DFT results

MnNi3H (Pm-3m) by DFT-PBE -> formation energy -0.08 eV/atom
RuCrSr2O6 (R-3, No. 148), transition: Curie by r2SCAN linear response, Monte Carlo -> Curie temperature by linear response 568 K
CeNaSe2 (R-3m, No. 166) by DFT-r2SCAN -> formation energy -1.98 eV/atom
lead(II) metavanadate (Cc, No. 9), non-spin-polarized by DFT-r2SCAN -> density 5.42 g/cm³, cohesive energy 5.50 eV/atom; vs experimental value: PbV2O6 (Pnma): density = 5.88 g/cm³
TcNa2I6 (P-31m, No. 162) by r2SCAN+rVV10 -> density 4.75 g/cm³, energy above competing phases 84 meV/atom, cohesive energy 2.65 eV/atom
Os2LiKO6 (R3, No. 146) by DFT-r2SCAN -> volume 13.4 Å³/atom
AlCsSeI2 (Immm, No. 71), start: r²SCAN by G0W0 from r2SCAN -> least direct gap by G0W0 from r2SCAN 5.10 eV, excess of the least direct gap over the band gap by G0W0 from r2SCAN 0.00 eV
TcN4Cl2 (C2/m) by r2SCAN+rVV10 -> formation energy -0.34 eV/atom
monoclinic indium(II) selenide (C2/m, No. 12) by vdW-DF3-opt2 -> density 6.10 g/cm³, energy above competing phases -16 meV/atom; vs experimental value: InSe (phase not stated): density = 5.55 g/cm³
Ge2W5As2Te10 (P3m1, No. 156) by r2SCAN+rVV10 -> volume 25.6 Å³/atom
BaLiSeF (P4/nmm, No. 129) by r2SCAN+rVV10 -> density 4.74 g/cm³, energy above competing phases 37 meV/atom, cohesive energy 4.62 eV/atom
Bi2Mg3Al2Te3 (Imm2) by DFT-r2SCAN -> net magnetic moment 0.00 μB/atom
VHF4 (C2/c, No. 15) by DFT-r2SCAN -> density 2.84 g/cm³, cohesive energy 4.44 eV/atom
TbAuCd (P-62m) by DFT-PBE -> bulk modulus 79 GPa
Cu3Mn3SiAs2 (P-62m, No. 189) by DFT-r2SCAN -> density 6.82 g/cm³, energy above competing phases 93 meV/atom, cohesive energy 3.72 eV/atom, states at Fermi level 0.26 per eV per atom
Cr2MnNaO6 (C2/c, No. 15) by DFT-PBE -> largest atomic moment 3.56 μB, magnetisation 0.76 T, size of the spin polarisation at Fermi level 100 %, lead of parallel spins over the best other order 1 meV per magnetic atom
PdTc2Na3As3 (Cmme, No. 67) by DFT-r2SCAN -> volume 19.6 Å³/atom
GdPt9 (Cmmm) by DFT-PBE -> largest atomic moment 6.91 μB, magnetisation 0.00 T, size of the spin polarisation at Fermi level 0.0 %, lead of parallel spins over the best other order -1 meV per magnetic atom
ScPt4Ga (P4/mmm) by DFT-r2SCAN -> formation energy -0.97 eV/atom
Ni2CeGeP (I4mm, No. 107) by the free ion's multiplets -> free f ion's effective moment at 300 K 2.6 μB
double perovskite MnMgLa2O6 by r2SCAN+U -> formation energy -3.20 eV/atom
TiW3O8 (P1) by DFT-r2SCAN -> formation energy -2.35 eV/atom
AmCaLi2H6 (Fm-3m, No. 225) by DFT-HSE06 -> density 5.13 g/cm³
Mn2CrRb3P3 (Cmme, No. 67) by DFT-r2SCAN -> density 3.80 g/cm³, energy above competing phases 20 meV/atom, cohesive energy 3.05 eV/atom, states at Fermi level 0.10 per eV per atom
PbSe2O6 (P21/c, No. 14) by DFT-r2SCAN -> formation energy -0.84 eV/atom
BaPdSi2O6 (I4/mmm) by r2SCAN+rVV10 -> volume 14.1 Å³/atom
MnTlKO4 (P-3m1, No. 164), bands: r2scan, kelvin: 600 by r2SCAN+DMFT on the frontier bands at 600 K, paramagnetic -> paramagnet's gap by DMFT on the frontier bands 2.9 eV, paramagnet's lasting local moment along one axis by DMFT on the frontier bands 1 μB, instantaneous local moment along one axis by DMFT on the frontier bands 1 μB
Li3Sb5O13 (R3, No. 146) by DFT-r2SCAN -> net magnetic moment 0.00 μB/atom
GaNb4Ti5 (R-3m, No. 166) by DFT-PBE -> bulk modulus 133 GPa
Fe2CdS4 (I-42m, No. 121) by DFT-r2SCAN -> largest atomic moment 3.44 μB, magnetisation 0.00 T, lead of parallel spins over the best other order -474 meV per magnetic atom
CoPt2SnSe8 (C2/m), no spin by r2SCAN+rVV10 -> volume 21.1 Å³/atom
TiCu4S4 (P-43m, No. 215) by r2SCAN+rVV10 -> formation energy -0.71 eV/atom